Simulation summary

Compound	Symmetry	Case	Method	Remark	Result
aqueous hydrolysis of the Si-O bond of Si(OH)3-OPO(OH)2 (a cluster model of phosphosilicate glass) assisted by H3PO4	-	3 further explicit waters, etchant at 1 mol/L, associative path	ωB97M-V/SMD//B3LYP-D4	this method missed its lab check; the change with temperature is unreliable	activation free energy at 80 °C (largest rise from the reactants or any earlier minimum) 48.9 kJ mol⁻¹; base-10 logarithm of the per-bond Eyring rate in s⁻¹ at 80 °C and an etchant concentration of 1 mol L⁻¹ 5.6
the reaction Rh(MeCp)(chd)* → Rh(chd)* + (MeCp)* on Rh(211) precovered with 1.7 (MeCp) per nm²	-	1.78 nm² cell, chd: 1,3-cyclohexadiene	harmonic transition-state theory on RPBE//rev-vdW-DF2	an adsorbed state may be short-lived; the layer has a lower arrangement that the search missed; the barrier may be far too high, as the top wasn't joined to the reactant; no saddle, as the path falls straight to the products; may be too fast, as any rise to the separated fragments isn't counted; the reactant is unbound in this method, so this means little	log10 k_fwd (s⁻¹) at 200 °C 0.4; log10 k_fwd (s⁻¹) at 300 °C 2.5; log10 k_fwd (s⁻¹) at 400 °C 4.0
one Re atom on free-standing monolayer h-BN with a Stone-Wales defect	-	-	rev-vdW-DF2 on r2SCAN+rVV10 geometries	not checked against measurements	crossing barrier from the upper face to the lower face, with the landed adatom as initial state 2.84 eV; through-layer migration barrier for an atom landing on the lower face, relative to its landing site 2.84 eV
β-Si3N4(0001) with 6.0 NH2 and 6.0 NH per nm²	-	reaction N-H* + Cu(acac)2 → N-Cu(acac)* + Hacac (first ligand exchange), 1.50 nm² cell	rev-vdW-DF2//r2SCAN+rVV10	r2SCAN+rVV10 missed its lab check on barriers; a higher saddle may lie on the way; the saddle covers only a later part of the step	energy barrier measured from the adsorbed state 0.85 eV; ΔE_TS with reactants at infinite separation as reference 0.00 eV; max(E_j − E_i) over all states i and later states j of the reaction path, including the desorbed state 1.36 eV
polar orthorhombic HfO2	Pca2_1	nearest-neighbor Y(Hf)–H(i) pair, charge -1, spin 1/2, about C1 symmetry, nucleus: Y with 7 O at 2.19 to 2.36 Å and 1 H at 2.39 Å, part of the defect, 2.39 Å from the atom with the most spin	r2SCAN on HSE06 geometries	this charge is never the stable one; the electron may be partly the host's own; the isotropic part lacks core polarization	⁸⁹Y isotropic hyperfine coupling constant 5.34 MHz; ⁸⁹Y dipolar hyperfine coupling constant T (A∥ = A_iso + 2T) 0.07 MHz
α-quartz SiO2	-	nearest-neighbor C(Si)–H(i) pair, net spin 0 μB at charge +1 and 1 μB at charge 0, in a metastable form at charge +1	DFT-r2SCAN	it has rearranged away from the named sites; one charge is never the lowest (negative U); one vibration describes it poorly; such barriers missed their lab check, and real ones can be far lower	Marcus electron-capture barrier, q = +1 0.01 eV; E_b,p (classical, CC diagram, q = 0 before capture) 0.37 eV; Marcus hole-capture barrier, q = 0 0.30 eV
ZnSe	F-43m	Na on Zn's site at the Se core of the 30° Shockley partial, Burgers vector 1/6⟨112⟩, line along ⟨110⟩, glide plane (111), lowest core structure found, one defect per 16.0 Å of line	HSE06 on r2SCAN geometries	the same calculation in r2SCAN missed its lab check in Si; the core shifts or is rebuilt, so it depends on the defects' spacing; includes the potential of a charged line, which depends on the cell	binding energy to the dislocation (positive = attractive) for a mid-gap Fermi level, charge state +1 at the core and -1 in the bulk 0.78 eV; defect–dislocation binding energy for q = -1, positive for attraction 0.14 eV
Hf in place of one Ni atom in the top plane of the ferromagnetic Ni(111) surface	-	-	RPBE on rescaled rev-vdW-DF2 geometries	the same calculation in rev-vdW-DF2 missed its lab check on pure metals	E_sub (Hf from Hf(s), Ni to FM Ni(s)) -1.37 eV; impurity segregation energy, E(this site) − E(same site type 4.0 Å deep) -0.29 eV
gaseous InCl2(NMe3)	-	name: dichloro(trimethylamine)indium	G0W0@ωB97X-D3(BJ)//ωB97X-D3(BJ)	not checked against measurements	IE of occupied level 25, numbered from the top with degenerate levels merged 30.0 eV
a-InGaZnO (In:Ga:Zn = 2:3:1)	-	Ga atom (neighbours O at 1.80, 1.81, 1.82 and 1.91 Å; nearest metal Ga at 2.81 Å; 2.28 Å from the defect) at an O vacancy (charge +2; the missing O was bonded to 1 In and 2 Ga; nearest metals Ga at 2.3 Å, Ga at 2.4 Å, In at 2.6 Å, Zn at 2.8 Å and Ga at 3.1 Å)	DFT-r2SCAN	such values missed their lab check; a learned potential made the glass; includes a lasting rearrangement of the glass	⁷¹Ga quadrupole coupling constant (C_Q) 18.5 MHz; quadrupolar asymmetry 0.38
aqueous reaction in which HO2⁻, keeping its O-O bond, cleaves the Ti-N bond of Ti(OH)3-NH2, modelling the oxidized surface of a nitride of Ti	-	3 further explicit waters, etchant at 1 mol/L, a path on which the metal first binds the new group	LC-ωPBE-D3(BJ)/SMD//B3LYP-D4	this method missed its lab check; the change with temperature is unreliable; the metal has fewer neighbors than in many solids, so may react far more easily than its film; the metal may hold too few waters; ωB97M-V's barriers on metals are below measured ones	base-10 logarithm of the per-bond Eyring rate in s⁻¹ at 80 °C and an etchant concentration of 1 mol L⁻¹ 9.3
SrO	Fm-3m	(111)-oriented surface, 17.9 Å slab, with a stepped cut in a cell of 7.30 × 7.30 Å at 60°, on one of the slab's two faces, for the outermost Sr atom	DFT-r2SCAN	may depend on the slab's thickness	net Bader charge 1.48 e; nearest Sr–O separation 2.309 Å
SiO2 on the polar planes of SiC (4H polytype)	-	C atom (bonded to 4 Si at 1.86 to 1.93 Å; 2.1 Å from the defect's centre; 6.3 Å into the 4H-SiC from the interface at the Si face (0001) of 4H-SiC) at a Si vacancy (charge -2; 5.8 Å into the 4H-SiC from the interface at the Si face (0001) of 4H-SiC) in a stack	PBEsol ΔSCF on HSE06 geometries	atoms' shifts narrowly missed their lab check; one small model of the interface	C 1s core-level shift relative to the same atom in the defect-free structure -1.18 eV; ΔE_B^initial(C 1s) vs. the same atom without the defect -1.11 eV; final-state component of the C 1s CLS vs. the same atom in the defect-free cell -0.07 eV
In-Ga-O in the amorphous phase (In:Ga at. ratio 1:2)	-	O atom (bonded to 2 In and 1 Ga at 1.85 to 2.16 Å), defect-free, quenched sample 6	LAK on r2SCAN geometries	such values missed their lab check; a learned potential made the glass	¹⁷O C_Q 4.73 MHz
H-Ge(110) surface with each top Ge atom singly terminated	-	etch step (*Ge)(*GeH)2Ge• + CH3F(g) → (*Ge)(*GeH)2GeF + CH3(g) (the dangling bond taking F from CH3F), 1.36 nm² cell	transition-state theory on HSE06-D3(BJ)//r2SCAN+rVV10	this method missed its lab check on barriers; semilocal DFT tends to lower or remove radicals' barriers	log10 of the reaction rate per free site in s⁻¹ from the gas phase at 1 Torr and 25 °C -13.6; log10 of the reaction rate per free site in s⁻¹ from the gas phase at 1 Torr and 250 °C -6.1; log10 of the reaction rate per free site in s⁻¹ from the gas phase at 1 Torr and 600 °C -1.8; log10(k/s⁻¹) for barrier crossing from the adsorbed state at 25 °C -6.9; log10(k/s⁻¹) for barrier crossing from the adsorbed state at 250 °C 1.4
a shorted capacitor of tetragonal (P4mm) PbZr0.5Ti0.5O3 (001) between Au(001) electrodes	-	16 cation planes thick, ending in (Zr,Ti)O2 below and PbO above, ordered alloy, fcc Au strained to fit the film, abrupt single-domain model	r2SCAN+rVV10	not checked against measurements; sensitive to the k-mesh; such voltages were far off in lab checks, mostly with the wrong sign	built-in potential difference at zero D field (electron SBH, top minus bottom) 0.32 V
amorphous Al2O3 film on amorphous In3GaZn2O8	-	O vacancy (charge +2; 6.8 Å into the amorphous In3GaZn2O8 from the interface; nearest its centre are O at 1.7 Å, Zn at 2.2 Å and Zn at 2.4 Å) in a stack	PBEsol on HSE06 geometries	atoms' shifts narrowly missed their lab check; one small model of the interface; includes a wider rearrangement of the stack; an unsure alignment	change in initial-state O 1s binding energy caused by the defect at one atom 3.4 Å from its centre 0.54 eV; change in initial-state In 3d binding energy caused by the defect at one atom 3.6 Å from its centre 0.14 eV; change in initial-state Zn 2p binding energy caused by the defect at one atom 3.7 Å from its centre 0.28 eV; change in initial-state O 1s binding energy caused by the defect at one atom 3.7 Å from its centre 0.47 eV; change in initial-state Ga 2p binding energy caused by the defect at one atom 3.7 Å from its centre 0.32 eV
reaction Ru(acac)2(CO)2* → Ru(CH3C(O)CC(CH3)O)(acac)(CO)2* + H* on Ru/Si-terminated CsCl-type RuSi(110)	-	acac: acetylacetonate	harmonic transition-state theory on rev-vdW-DF2	this method missed its lab check on barriers	log10 k_fwd (s⁻¹) at 400 °C 6.3
gaseous Ir(EtCp)(CO)2	-	name: dicarbonyl(ethylcyclopentadienyl)iridium	G0W0@ωB97X-D3(BJ)//ωB97X-D3(BJ)	not checked against measurements	IE of occupied level 7, numbered from the top with degenerate levels merged 12.7 eV; IE of occupied level 8, numbered from the top with degenerate levels merged 13.0 eV; IE of occupied level 9, numbered from the top with degenerate levels merged 13.8 eV; IE of occupied level 10, numbered from the top with degenerate levels merged 14.3 eV; IE of occupied level 11, numbered from the top with degenerate levels merged 15.0 eV; IE of occupied level 12, numbered from the top with degenerate levels merged 15.0 eV
η2-CuAl(001) (Al/Cu-terminated, axes b < c < a) with an OH adlayer	-	1.23 nm² cell	rev-vdW-DF2	not checked against measurements; the surface itself rearranges; at best metastable in rev-vdW-DF2; lies above a mixture of thinner and denser layers in rev-vdW-DF2; may be far too high, as forms that rebuild the surface were set aside	E_form per adsorbate (mean, 8.1 nm⁻², reference states H2O(g), H2(g)) -1.41 eV; E_form per adsorbate (mean, 12.2 nm⁻², reference states H2O(g), H2(g)) -1.23 eV
zinc-blende ZnS(110) at 1 ML H2S (one per top Zn), a third of it split into SH and H	-	O atom (in HO2; bonded to O, and to S of the surface) of reacted O3 (split into HO2 (with H from the slab, on S) and HOS (with SH from the slab, on Zn)), coverage 0.82 per nm²	r2SCAN ΔSCF on r2SCAN+rVV10 geometries	not checked against measurements; the surface is metastable, as it has a lower form; other products may be lower	initial-state part of the O 1s XPS chemical shift relative to oxygen bonded to one neighboring oxygen in O3 vapor 0.20 eV
monoclinic ZrO2	P2_1/c	nearest-neighbor Y(Zr)–H(i) pair, charge -1, spin 1/2, about C1 symmetry, nucleus: Zr with 7 O at 2.03 to 2.29 Å, 3.32 Å from the atom with the most spin	DFT-HSE06	hardly checked against measurements for such a metal; this charge is never the stable one; much of the isotropic part may be the PAW potential's error; the isotropic part is numerically unsure by about 3 MHz; the orbital term is left out, and may be large; the isotropic part lacks core polarization	⁹¹Zr principal hyperfine coupling constant of smallest magnitude 6.08 MHz; intermediate-magnitude principal value of the ⁹¹Zr hyperfine tensor 9.26 MHz; largest-magnitude principal value of the ⁹¹Zr hyperfine tensor 11.2 MHz
amorphous InGaZnO4 with 6.9 OH per nm²	-	band of the O-H stretch of hydrogen-bonded OH bonded to Ga and In (one mode per cell) at the reacting site before the step O-H* + HfCl4 → O-HfCl3* + HCl, 1.2 nm² cell	r2SCAN+rVV10	one small patch, and a learned potential made the glass	mean bond distance of the stretching bonds 0.983 Å; Cartesian harmonic force constant k coupling the two atoms along their bond 40.0 eV/Å²; hydrogen-bonded H···O separation 1.81 Å
hydroxylated hexagonal La2O3(0001), with 10.0 OH per nm²	-	reaction O-H* + Ta(NMe2)5 → O-Ta(NMe2)4* + HNMe2 (first ligand exchange), 1.20 nm² cell	transition-state theory on ωB97M-V//r2SCAN+rVV10	r2SCAN+rVV10 missed its lab check on barriers	log10(k/s⁻¹) from the adsorbed state at 100 °C 9.4; log10(k/s⁻¹) from the adsorbed state at 200 °C 10.1; log10(k/s⁻¹) from the adsorbed state at 300 °C 10.6; log10(k/s⁻¹) from the adsorbed state at 400 °C 10.9
isolated V adatom on a 1T-SnS2 monolayer	-	-	HSE06+D3(BJ)//r2SCAN+rVV10	the same calculation in r2SCAN+rVV10 missed its lab check on metal adatoms; the program warned about an electronic state; may depend on the cell and k-mesh	adsorption energy relative to the free atom (negative = bound) -4.157 eV
surface step SiI3OCH(CH2N(CH3)2)(CH3)* → SiI2OCH(CH2N(CH3)2)(CH3)* + I* on the Ni/Si-terminated NiSi(010) surface (axes b < a < c)	-	-	harmonic transition-state theory on rev-vdW-DF2	this method missed its lab check on barriers; it probably has a faster way to split	log10 of the reaction probability per gas-surface collision at 300 °C 0.0
bilayer of BiTeI (Te-Bi-I from the bottom) on BiTeI (I-Bi-Te from the bottom) sliding from AcB CaB to AcB AbC stacking	-	sites lettered from the bottom, anions in capitals	optB86b-vdW	the same calculation in r2SCAN+rVV10 missed its lab check; sensitive to the choice of valence shells	width of a shear domain wall in the Frenkel–Kontorova model 2.32 nm
single H_Si substitutional defect in the first atomic layer of C54-TiSi2(131) with mixed Si/Ti termination	-	axes a < b < c, H sits at the side of the vacancy, whose formation is included	BEEF-vdW on rescaled rev-vdW-DF2 geometries	the same calculation in rev-vdW-DF2 missed its lab check on pure metals	substitution energy of H for Si, H from gaseous ½ H2, Si returned to solid Si 0.37 eV; impurity segregation energy, E(this site) − E(same site type 4.6 Å deep) -1.99 eV
Ga-Zn-O in the amorphous phase (Ga:Zn at. ratio 5:1)	-	O atom (neighbours Ga at 1.84 Å (which has 4 O), Zn at 1.87 Å (4 O), Ga at 1.91 Å (3 O); 2.93 Å from the defect) at an O vacancy holding one H (charge 0; as H on metal; the missing O was bonded to 3 Ga; nearest metals Ga at 2.0 Å, Ga at 2.0 Å, Ga at 2.1 Å, Ga at 3.2 Å and Ga at 3.4 Å)	HSE06 on r2SCAN geometries	a learned potential made the glass; it may ionize in a larger cell; this form is never the stable one in HSE06	integrated s spin density within the atom's PAW sphere 0.017 electrons; p contribution to the atom's net spin in its projector augmented-wave (PAW) sphere 0.035 electrons
OsSi	Pm-3m	free-standing 0.62 nm thick (110) film, 3 atomic layers, 300 K, current along [001]	DFT-r2SCAN	not checked against measurements	ballistic-limit G/W 7.78 G₀/nm; ballistic conductance per unit area 0.967 ×10¹⁵ S/m²; ratio of ballistic conductance per cross-sectional area to that of the bulk 2.23; bulk-normalized conductivity (CRTA, same τ as bulk) 1.11
gas-phase dissociative electron attachment e⁻ + MgCl(NEtMe) → MgCl + NEtMe⁻	-	-	CCSD(T)//ωB97X-D3(BJ)	not checked against measurements	0 K thermochemical threshold energy 2.41 eV
clean Ir(111) surface	-	surface Ir atom (bonded to 9 Ir, and to P of the adsorbate; 0.2 Å above the adsorbate-free surface's top heavy atom) beside intact adsorbed PCl3, coverage 0.98 per nm²	r2SCAN ΔSCF on r2SCAN+rVV10 geometries	its lab check passed, but had no case like this; at best metastable, as a reacted form is lower	E_B(Ir 4f7/2) (E_F = 0, calibrated to one experimental line) 60.86 eV; binding energy offset of the iridium 4f7/2 photoemission peak from the substrate's own peak 0.05 eV; initial-state contribution to the Ir 4f7/2 core-level shift relative to the substrate peak -0.23 eV; ΔBE_final(Ir 4f7/2) vs. substrate peak 0.28 eV